Simulation summary

DD-r2SCANH gives GaAl5N4P2 (Cm) a computed widest DOS gap near the Fermi level E_F of 1.604 eV and a computed gap between the highest occupied and lowest unoccupied levels of 1.604 eV.

r2SCAN gives ZnIn2SnP4 (I-42m) a computed widest DOS gap near the Fermi level E_F of 1.091 eV and a computed gap between the highest occupied and lowest unoccupied levels of 1.091 eV.